At the LDA on r²SCAN+rVV10 geometries level, a shorted capacitor of tetragonal (P4mm) PbTiO3 (001) between RuO2-ended SrRuO3(001) electrodes (17 cation planes thick, ending in PbO, cubic perovskite SrRuO3 strained to fit the film, abrupt single-domain model, with Sr in place of all the outermost cations at its top interface, at the bottom electrode) (remark: the same calculation in r2SCAN+rVV10 missed its lab check; carriers spilled into the film in r2SCAN+rVV10, so barriers and fields reflect a pinned band edge, not the interface; sensitive to spin; a band edge is near the Fermi level in r2SCAN+rVV10, so carriers may spill into the film; includes any change in the interface's bonding) shows a ferroelectric modulation of the electron barrier height (polarisation away from minus towards the electrode) of 0.90 eV.
According to PBEsol with a finer k-mesh on r²SCAN+rVV10 geometries, a shorted capacitor of tetragonal (P4mm) PbZr0.5Ti0.5O3 (001) between Cu(001) electrodes (17 cation planes thick, ending in (Zr,Ti)O2, ordered alloy, fcc Cu strained to fit the film, abrupt single-domain model) (remark: the same calculation in r2SCAN+rVV10 missed its lab check; a band edge may be pinned at the Fermi level; includes any change in the interface's bonding) has a ferroelectric modulation of the electron barrier height (polarisation away from minus towards the electrode) of 1.00 eV.
At the PBEsol on r²SCAN+rVV10 geometries level, a shorted capacitor of polar (Pca21) Hf0.5Zr0.5O2 (001) between Ti-ended TiN(111) electrodes (8 cation planes thick, ordered alloy, rock-salt TiN strained to fit the film, abrupt single-domain model, polarization counted from cubic fluorite, with 1 O removed for each outermost cation at its top interface, at the bottom electrode) (remark: the same calculation in r2SCAN+rVV10 missed its lab check; a band edge is near the Fermi level in r2SCAN+rVV10, so carriers may spill into the film; includes any change in the interface's bonding) shows a ferroelectric modulation of the electron barrier height (polarisation away from minus towards the electrode) of 0.25 eV.
At the RPBE on r²SCAN+rVV10 geometries level, a ferroelectric o-phase (Pca21) HfO₂ (001) layer between two grounded C-terminated TaC (111) contacts (8 cation planes thick, rock-salt TaC strained to fit the film, single domain, polarization counted from cubic fluorite) (remark: the same calculation in r2SCAN+rVV10 missed its lab check; an electrode reconstructed; an interface reacted; includes any change in the interface's bonding) shows a ferroelectric modulation of the electron barrier height (polarisation away from minus towards the electrode) of -0.43 eV.
According to PBEsol on r²SCAN+rVV10 geometries, a short-circuited metal-insulator-metal stack (metal: Al(111), insulator: wurtzite Al₀.₆₇Sc₀.₃₃N(0001)) (8 cation planes thick, ordered alloy with zigzag chains of the rarer cation, fcc Al strained to fit the film, abrupt single-domain model, with 2/3 N added for each outermost cation at its top interface, at the top electrode) (remark: the same calculation in r2SCAN+rVV10 missed its lab check; an electrode reconstructed; includes any change in the interface's bonding) has a ferroelectric modulation of the electron barrier height (polarisation away from minus towards the electrode) of -0.01 eV.
At the LDA on r²SCAN+rVV10 geometries level, a short-circuited HfN(111)/AlN(0001)/HfN(111) capacitor with a wurtzite film and Hf-terminated electrodes (8 cation layers thick, rock-salt HfN strained to match the film, abrupt interfaces, single domain) (remark: the same calculation in r2SCAN+rVV10 missed its lab check; includes any change in the interface's bonding) shows a ferroelectric modulation of the electron barrier height (polarisation away from minus towards the electrode) of -1.54 eV.
According to r²SCAN+rVV10, a shorted metal-ferroelectric-metal structure of Pca2_1 Hf₀.₅Zr₀.₅O₂(001) with Mo(110) as top and bottom electrodes (8 cation planes thick, ordered alloy, bcc Mo strained to fit the film, abrupt single-domain model, polarization counted from cubic fluorite, with 1/6 O added for each outermost cation at its top interface, at the bottom electrode) (remark: this method missed its lab check; includes any change in the interface's bonding) has a ferroelectric modulation of the electron barrier height (polarisation away from minus towards the electrode) of 0.11 eV, a thick-film-scaled ΔΦB for electrons (P away from electrode − P toward electrode) of 0.11 eV and an effective charge-screening length l_eff of 0.009 angstrom.
According to PBEsol with a finer k-mesh on r²SCAN+rVV10 geometries, ferroelectric t-PbTiO₃(001) (P4mm) between (001)-oriented platinum plates with no voltage across them (17 cation planes thick, ending in PbO, fcc Pt strained to fit the film, single domain, with Ba in place of all the outermost cations at its top interface, at the top electrode) (remark: the same calculation in r2SCAN+rVV10 missed its lab check; carriers spilled into the film in r2SCAN+rVV10, so barriers and fields reflect a pinned band edge, not the interface; an interface reacted; includes any change in the interface's bonding) has a ferroelectric modulation of the electron barrier height (polarisation away from minus towards the electrode) of 1.38 eV.
According to PBEsol on r²SCAN+rVV10 geometries, a short-circuited metal-insulator-metal stack (metal: Pt(111), insulator: wurtzite Al₀.₆₇Sc₀.₃₃N(0001)) (10 cation layers, ordered zigzag chains of the minority cation, mismatch taken up by straining the fcc Pt, abrupt interfaces, no domain walls) (remark: the same calculation in r2SCAN+rVV10 missed its lab check; includes any change in the interface's bonding) has a ferroelectric modulation of the electron barrier height (polarisation away from minus towards the electrode) of -0.30 eV.
At the PBEsol on r²SCAN+rVV10 geometries level, ferroelectric orthorhombic (Pca2_1) ZrO₂(111) sandwiched between short-circuited Cu(111) electrodes (single-domain film of 6 cation layers, sharp interfaces, fcc Cu electrodes strained to the film lattice, P relative to cubic fluorite) (remark: the same calculation in r2SCAN+rVV10 missed its lab check; the electrode is strained by up to 5.3%; includes any change in the interface's bonding) shows a ferroelectric modulation of the electron barrier height (polarisation away from minus towards the electrode) of 0.14 eV.
According to PBEsol on r²SCAN+rVV10 geometries, a shorted capacitor of wurtzite Al0.67Sc0.33N (0001) between Rh(110) electrodes (8 cation planes thick, ordered alloy with zigzag chains of the rarer cation, fcc Rh strained to fit the film, abrupt single-domain model) (remark: the same calculation in r2SCAN+rVV10 missed its lab check; the electrode is strained by up to 5.0%; includes any change in the interface's bonding) has a ferroelectric modulation of the electron barrier height (polarisation away from minus towards the electrode) of 0.83 eV.
According to TASK on r²SCAN+rVV10 geometries, a shorted capacitor of polar (Pca21) Hf0.5Zr0.5O2 (001) between W(110) electrodes (8 cation planes thick, ordered alloy, bcc W strained to fit the film, abrupt single-domain model, polarization counted from cubic fluorite, with 1/2 N added for each outermost cation at its top interface, at the top electrode) (remark: the same calculation in r2SCAN+rVV10 missed its lab check; includes any change in the interface's bonding) has a ferroelectric modulation of the electron barrier height (polarisation away from minus towards the electrode) of -0.03 eV.
At the PBEsol on r²SCAN+rVV10 geometries level, a shorted capacitor of polar (Pca21) Hf0.5Zr0.5O2 (111) between Ru(0001) electrodes (6 cation planes thick, ordered alloy, hcp Ru strained to fit the film, abrupt single-domain model, polarization counted from cubic fluorite, with 1/2 O removed for each outermost cation at its top interface, at the bottom electrode) (remark: the same calculation in r2SCAN+rVV10 missed its lab check; includes any change in the interface's bonding) shows a ferroelectric modulation of the electron barrier height (polarisation away from minus towards the electrode) of -0.23 eV.
At the spin-polarized r²SCAN+rVV10 on geometries relaxed without spin level, a ferroelectric orthorhombic (Pca2_1) HfO₂ (001) film sandwiched between short-circuited VO₂-terminated SrVO₃(001) electrodes (8 cation planes thick, cubic perovskite SrVO3 strained to fit the film, abrupt single-domain model, polarization counted from cubic fluorite) (remark: the same calculation in r2SCAN+rVV10 missed its lab check; the electrode is strained by up to 7.2%; an electrode reconstructed; sensitive to spin; includes any change in the interface's bonding) shows a ferroelectric modulation of the electron barrier height (polarisation away from minus towards the electrode) of -0.72 eV.
According to LDA on r²SCAN+rVV10 geometries, a shorted capacitor of tetragonal (P4mm) BaTiO3 (001) between SrO-ended SrRuO3(001) electrodes (17 cation planes thick, ending in TiO2, cubic perovskite SrRuO3 strained to fit the film, abrupt single-domain model, with Zr in place of all the outermost cations at its top interface, at the bottom electrode) (remark: the same calculation in r2SCAN+rVV10 missed its lab check; a band edge is near the Fermi level in r2SCAN+rVV10, so carriers may spill into the film; includes any change in the interface's bonding) has a ferroelectric modulation of the electron barrier height (polarisation away from minus towards the electrode) of 0.83 eV.
According to r²SCAN+rVV10, a shorted capacitor of tetragonal (P4mm) PbZr0.5Ti0.5O3 (001) between VO2-ended SrVO3(001) electrodes (17 cation planes thick, ending in PbO, ordered alloy, cubic perovskite SrVO3 strained to fit the film, abrupt single-domain model) (remark: this method missed its lab check; sensitive to spin; a band edge is near the Fermi level in r2SCAN+rVV10, so carriers may spill into the film; includes any change in the interface's bonding) has a ferroelectric modulation of the electron barrier height (polarisation away from minus towards the electrode) of 1.25 eV, a thick-film-scaled ΔΦB for electrons (P away from electrode − P toward electrode) of 1.43 eV and an effective charge-screening length l_eff of 0.075 angstrom.
According to spin-polarized r²SCAN+rVV10 on geometries relaxed without spin, ferroelectric orthorhombic (Pca2_1) Hf₀.₅Zr₀.₅O₂(111) sandwiched between short-circuited Cr(111) electrodes (MFM stack with abrupt interfaces, single-domain ordered-alloy FE of 6 cation layers, BCC chromium strained to the FE lattice, P counted from nonpolar cubic fluorite) (remark: the same calculation in r2SCAN+rVV10 missed its lab check; the electrode is strained by up to 6.0%; sensitive to spin; includes any change in the interface's bonding) has a ferroelectric modulation of the electron barrier height (polarisation away from minus towards the electrode) of -0.54 eV.
At the TASK on r²SCAN+rVV10 geometries level, a shorted capacitor of polar (Pca21) Hf0.5Zr0.5O2 (001) on W(110) and under Mo(110) (8 cation planes thick, ordered alloy, bcc W and bcc Mo strained to fit the film, abrupt single-domain model, polarization counted from cubic fluorite, at the bottom electrode) (remark: the same calculation in r2SCAN+rVV10 missed its lab check; sensitive to the k-mesh; includes any change in the interface's bonding) shows a ferroelectric modulation of the electron barrier height (polarisation away from minus towards the electrode) of -0.37 eV.
At the r²SCAN+rVV10 level, the short-circuited MoN/wz-AlN/MoN heterostructure (N-terminated electrodes, all layers (0001)-oriented) (8-cation-layer film, MoN electrodes (NiAs structure) strained to the film's lattice, monodomain, sharp interfaces) (remark: this method missed its lab check; an electrode reconstructed; includes any change in the interface's bonding) shows a ferroelectric modulation of the electron barrier height (polarisation away from minus towards the electrode) of -0.76 eV, a thick-film-scaled ΔΦB for electrons (P away from electrode − P toward electrode) of -0.74 eV and an effective charge-screening length l_eff of -0.024 angstrom.
At the PBEsol with a finer k-mesh on r²SCAN+rVV10 geometries level, a shorted capacitor of polar (Pca21) ZrO2 (001) between Zr-ended ZrN(111) electrodes (8 cation planes thick, rock-salt ZrN strained to fit the film, abrupt single-domain model, polarization counted from cubic fluorite) (remark: the same calculation in r2SCAN+rVV10 missed its lab check; the electrode is strained by up to 6.2%; a band edge is near the Fermi level in r2SCAN+rVV10, so carriers may spill into the film; includes any change in the interface's bonding) shows a ferroelectric modulation of the electron barrier height (polarisation away from minus towards the electrode) of 0.27 eV.
At the RPBE on r²SCAN+rVV10 geometries level, ferroelectric t-BaTiO₃(001) (P4mm) between (001)-oriented platinum plates with no voltage across them (BaO-terminated film of 17 cation planes under -2% biaxial strain, fcc Pt electrodes coherently strained to the film, sharp interfaces, monodomain) (remark: the same calculation in r2SCAN+rVV10 missed its lab check; includes any change in the interface's bonding) shows a ferroelectric modulation of the electron barrier height (polarisation away from minus towards the electrode) of -0.41 eV.
At the LDA on r²SCAN+rVV10 geometries level, ferroelectric t-PbTiO₃(001) (P4mm) between (001)-oriented palladium plates with no voltage across them (16 cation planes thick, ending in TiO2 below and PbO above, fcc Pd strained to fit the film, abrupt single-domain model, at the top electrode) (remark: the same calculation in r2SCAN+rVV10 missed its lab check; carriers spilled into the film in r2SCAN+rVV10, so barriers and fields reflect a pinned band edge, not the interface; includes any change in the interface's bonding) shows a ferroelectric modulation of the electron barrier height (polarisation away from minus towards the electrode) of 0.71 eV.
At the PBEsol on r²SCAN+rVV10 geometries level, a short-circuited metal-insulator-metal stack (metal: Mo(111), insulator: wurtzite AlN(0001)) (single-domain slab with 8 cation planes, bcc molybdenum strained to fit it, atomically abrupt interfaces) (remark: the same calculation in r2SCAN+rVV10 missed its lab check; an electrode reconstructed; includes any change in the interface's bonding) shows a ferroelectric modulation of the electron barrier height (polarisation away from minus towards the electrode) of 0.01 eV.
According to r²SCAN+rVV10, a shorted capacitor of polar (Pca21) Hf0.5Zr0.5O2 (001) between SrO-ended SrVO3(001) electrodes (8 cation planes thick, ordered alloy, cubic perovskite SrVO3 strained to fit the film, abrupt single-domain model, polarization counted from cubic fluorite) (remark: this method missed its lab check; the electrode is strained by up to 6.8%; sensitive to spin; includes any change in the interface's bonding) has a ferroelectric modulation of the electron barrier height (polarisation away from minus towards the electrode) of -0.35 eV, a thick-film-scaled ΔΦB for electrons (P away from electrode − P toward electrode) of -0.31 eV and an effective charge-screening length l_eff of -0.025 angstrom.